SevenNet-l3i5+D3(BJ) (machine-learned potential) predicts that GeSiO4 (Pmn21) has a formation energy of -2.2 eV per atom.